{"formula": "splitting of the Si–Si bond of the SiGe model cluster SiH2(OH)-Si(SiH3)(GeH3)2 with water as both reactant and solvent", "case": "pure water, 3 explicit water molecules added, direct reaction, no adduct formed", "xc": "r²SCAN-D4/SMD//B3LYP-D4", "remark": "this method missed its lab check; the change with temperature is unreliable", "common logarithm of the transition-state theory (TST) rate per bond per second in pure water at 80 °C": 0.7, "common logarithm of the transition-state theory (TST) rate per bond per second in pure water at 160 °C": 1.2}
{"formula": "bixbyite In2O3", "case": "V_O, μ_tot(q = +2) = 0 μB, μ_tot(q = +1) = 1 μB", "xc": "DD-r²SCAN", "remark": "the host also self-traps holes; such values missed their lab check", "photon energy of vertical emission on hole capture at charge +1, if radiative [eV]": 2.33}